TASK run on F (Fmmm), at 6 GPa finished: effective mass of electrons = 1.50 m_0
DFT-HSE06 run on cubic Cd6TiO8 (Fm-3m), pressurized to 2 GPa finished: effective mass of electrons = 0.24 m_0
DFT-r2SCAN run on rhombohedral YSc2Ga2N5 (R3m) finished: effective mass of electrons = 0.45 m_0
DFT-r2SCAN run on monoclinic ordered Hf0.5Zr0.5Mo2O8 (C2), (001) in-plane biaxial strain of -1% finished: effective mass of electrons = 1.61 m_0
r2SCAN+D3(BJ) run on triclinic C17H15NO4 (P1), (001) in-plane biaxial strain of -2% (remark: doubtful) finished: effective mass of electrons = 4.68 m_0
rVV10 run on C2H6N10S2 (P-1) (remark: doubtful: two programs disagree under rVV10) finished: effective mass of electrons = 2.92 m_0
DFT-PBEsol run on orthorhombic MgVO3 (Cmcm), (010) in-plane biaxial strain of -1% (remark: doubtful) finished: effective mass of electrons = 2.20 m_0
DFT-PBEsol run on CsMg2Zn2As3 (Pmmm) finished: effective mass of electrons = 0.13 m_0
r2SCAN+D3(BJ) run on β-oxygen (R-3m), (0001) in-plane biaxial strain of -1% finished: effective mass of electrons = 2.76 m_0
MN15-L run on tetragonal Cs3TaO4 (I-42m) finished: effective mass of electrons = 0.54 m_0
r2SCAN+rVV10 run on monoclinic SrPbSCl2 (P2/m), cell parameters taken from SrCaSCl2 finished: effective mass of electrons = 0.53 m_0
DFT-r2SCAN run on trigonal SrBa2Te3 (P-3m1) finished: effective mass of electrons = 0.38 m_0
BLYP run on trigonal MgZn5S4Se2 (P3m1), pressurized to 3 GPa finished: effective mass of electrons = 0.17 m_0
DFT-r2SCAN run on cubic Rb2LiAsF6 (Fm-3m), uniaxially strained by -3.6% along [001], zero transverse strain finished: effective mass of electrons = 1.36 m_0
r2SCAN+D3(BJ) run on C6H4BCl3N2S (C2/m) (remark: doubtful) finished: effective mass of electrons = 4.80 m_0
DFT-PBEsol run on rhombohedral NaHgF3 (R3c) finished: effective mass of electrons = 0.47 m_0